crystal & space group & system & theory & remark & result \\
\hline
gas-phase dissociative electron attachment e⁻ + Ta(vinyl)Cl4 → Ta(vinyl)Cl3 + Cl⁻ & - & - & ωB97M-V//ωB97X-D3(BJ) & not checked against measurements & thermodynamic threshold (T = 0 K) 0.10 eV \\
cubic yttrium(III) oxide & - & Va$_{\mathrm{O}}$-Va$_{\mathrm{O}}$ pair, ground-state configuration in each charge state & DD-r2SCAN & a doubtful electronic state; not checked against measurements & acceptor ionization energy (−/0) 5.98 eV; rate of change with pressure of E$_T$ − E$_V$ for the (0/-1) level 13 meV/GPa; d[E$_C$ − ε(0/-1)]/dP 16 meV/GPa \\
titanium disilicide & #70 & P$_{\mathrm{i}}$ migration, in its equilibrium configuration P kicks out a host Si and occupies its site, along the fastest diffusion direction [100], axes chosen with a shortest and c longest & RPBE + harmonic transition-state theory on rescaled r2SCAN geometries and vibrations & not checked against measurements; a lower, broken-up form of the interstitial isn't counted; one saddle of the network is mostly a move of host atoms, with an assumed prefactor; an unconverged hop may be higher; the path seems to pass a lower site, so the real barrier is higher; most of the impurity would be trapped at vacancies, so a measured diffusivity would be lower & base-10 logarithm of the diffusivity D (m²/s) at 100 °C -9.7; base-10 logarithm of the diffusivity D (m²/s) at 400 °C -9.1; base-10 logarithm of the diffusivity D (m²/s) at 800 °C -8.8; effective activation energy of diffusivity, −k$_B$ d(ln D)/d(1/T), at 400 °C 0.09 eV; log10 D$_0$ (D$_0$ in m²/s, T = 400 °C) -8.4 \\
bare Ru(0001) surface & - & reaction HfCp(NMe2)3 → Hf(C5H5)(NMe2)2* + NMe2* (HfCp(NMe2)3 = (cyclopentadienyl)tris(dimethylamido)hafnium) at a full inhibitor layer of ethanethiol (bound by EtSH → C2H5S* + ½ H2; 6.3 per nm²), less one molecule per cell,, lateral cell area 1.57 nm², under 10 Pa of gas & transition-state theory on optB88-vdW//r2SCAN+rVV10 & not checked against measurements; from a constrained structure, not a true saddle; the final products' energy is unknown; with estimated vibrations & log10 of the site-normalised net rate (s⁻¹) at 150 °C, parallel reactions not considered -51.1; log10 of the site-normalised net rate (s⁻¹) at 250 °C, parallel reactions not considered -42.7; log10 of the site-normalised net rate (s⁻¹) at 350 °C, parallel reactions not considered -36.9 \\
reduced-density amorphous InGaZnO$_4$ (ρ = 4.75 g cm⁻³) & - & O atom (bonded to 1 In and 2 Ga at 1.84 to 2.14 Å), defect-free quenched configuration #3 & HSE06 on r2SCAN geometries & such values missed their lab check; a learned potential made the glass & ¹⁷O quadrupolar coupling constant C_Q 4.56 MHz \\
substrate-free Hf$_{0.5}$Zr$_{0.5}$O$_2$ film 2 cation layers thick, cut parallel to the ($\bar{1}$11) plane of the monoclinic P21/c crystal & - & alternating Hf and Zr planes, bare surfaces & r2SCAN+rVV10 & not checked against measurements & vertical distance from cation layer 1 to cation layer 2, counted from the face where the vacuum level is higher 3.173 Å \\
aqueous species ZrCl$_6$²⁻ & - & S = 0 state in an octahedral environment & B3LYP-D4/C-PCM with no outer waters & - & vibrational zero-point energy 15.8 kJ mol⁻¹; ν$_{sym}$(Zr–ligand) in the harmonic approximation 305 cm^-1; coordination number of zirconium 6 \\
La-doped wurtzite Al$_{0.75}$Sc$_{0.25}$N with La on 16.7% of cation sites & - & (0001) film, -2% epitaxial strain, one Al$_{28}$Sc$_{12}$La$_8$N$_{48}$ SQS supercell, single-domain state & DFT-r2SCAN & not checked against measurements & e33 1.41 C m⁻²; e31 -0.75 C m⁻²; e15 -0.71 C m⁻²; clamped-film piezoelectric coefficient e$_{31}$,f -1.40 C m⁻² \\
B$_2$H$_6$ on the fluorinated β-Ga$_2$O$_3$(010) surface carrying 2.9 terminal and 8.7 bridging F atoms per nm² & - & adsorbed without dissociation, 0.73/nm² & r2SCAN+rVV10 & the surface is metastable, as it has a lower form & shortest H(adsorbate)-Ga(surface) bond length 1.88 Å; largest Δd(B-H) on adsorption 0.037 Å \\
the fcc Rh(111) / Rh2Si-terminated MnP-type RhSi(101) junction & - & listed from the bottom up, matched at 12:3 surface cells, strained by up to 2.4%, close-packed rows parallel & PBEsol + Landauer transport & the same calculation in r2SCAN missed its lab check on sharp joins of pure metals; an idealized interface; may not be converged; sensitive to the cell, as the crystal has few channels & AR 5.53 fΩ m²; mean electron reflectivity seen from the lower Rh 94.5 %; average electron reflection probability on incidence from the upper RhSi 37.6 %; area-normalized Landauer conductance 0.1195 ×10¹⁵ S/m² \\
a shorted capacitor of tetragonal (P4mm) BaTiO3 (001) between SrO-ended SrRuO3(001) electrodes & - & 9 cation planes thick, ending in TiO2, cubic perovskite SrRuO3 strained to fit the film, abrupt single-domain model, polarity named as it started & PBEsol on r2SCAN+rVV10 geometries & the same calculation in HSE06 missed its lab check; the film is so thin that its interfaces distort its middle; the film lost most of its polarization as it relaxed & n-type SBH (polarization away from the interface) 0.54 eV; electron Schottky barrier height with polarization pointing toward the interface 0.46 eV; p-type SBH (polarization away from the interface) 1.23 eV; hole barrier Φ$_h$ at the interface with positive bound polarization charge 1.31 eV \\
ruthenium aluminide & #221 & randomly placed interstitial O atoms, concentration of 6.1 per 100 host sites & DFT-PBEsol & - & mass density 7.88 g cm⁻³; volumetric strain with respect to the ideal crystal with an equal number of sites (error bar of at least 0.5 percentage points) 3.8 % \\
amorphous Al2O3 with 7.2 OH per nm² & - & reaction Ru(tmm)(CO)3 → Ru(tmm)(CO)2* + CO (Ru(tmm)(CO)3 = tricarbonyl(trimethylenemethane)ruthenium) at a full inhibitor layer of acetylacetone (enol) (bound by Hacac + OH* → C5H7O2* + H2O; 3.6 per nm²), 1.11 nm² cell, gas at 10 Pa & transition-state theory on r2SCAN+rVV10 & not checked against measurements; a higher saddle may lie on the way; a surface atom is drawn up, over an unknown barrier; an unconfirmed saddle; one patch of a glass that a learned potential made; the slab has a lower form; with estimated vibrations & log10 of the first-order pre-exponential factor for reaction of the adsorbed species in s⁻¹ at 250 °C 13.4; log10 of the first-order rate constant for reaction of the adsorbed species, in s⁻¹, at 250 °C -13.2 \\
nitrogen-on-oxygen substitutional defect in amorphous indium-gallium-zinc oxide (In:Ga:Zn molar ratio of 1:3:2) & - & O site, pre-defect bonds to Ga of 1.85/1.87/1.89 Å, E$_F$ = E$_C$, vs. ½N$_2$ and ½O$_2$ & DFT-r2SCAN & a learned potential made the glass; not checked against measurements, and a related check on crystals missed; a single hole may be bound too weakly; one site in one model & ΔE$_f$ (charge 0) 4.34 eV \\
amorphous SiO2 with 4.1 OH per nm² & - & reaction O-H* + O-SiHCl2* → (O)2SiHCl* + HCl (later ligand exchange; following O-H* + SiHCl3 → O-SiHCl2* + HCl; the grafted Si is bonded to one O of the surface), 1.45 nm² cell & r2SCAN+rVV10 & one patch of a glass that a learned potential made & ZPE correction to E$_a$ -0.01 eV; zero-point energy correction to the reaction energy to the separated products -0.12 eV \\
Mn-substituted polar orthorhombic ZrO$_2$ with Mn on 6.25% of cation sites and 3.12% of the O sites vacant to compensate it & - & stress-free, single Zr$_{30}$Mn$_2$O$_{62}$ special quasirandom structure, collective polarization reversal through the nonpolar tetragonal intermediate & DFT (LDA) & not checked against measurements; probably an upper bound & ferroelectric switching barrier 22.9 meV per formula unit \\